* elemental silicon, complex of substitutional sulfur and substitutional gold, charge 0, spin 1/2, about Cs symmetry, nucleus: Si with 3 Si at 2.32 to 2.34 Å and 1 Au at 2.35 Å, 2.35 Å from the atom with the most spin: r²SCAN on HSE06 geometries site spin magnetisation (Voronoi-cell integration) 0.007 electrons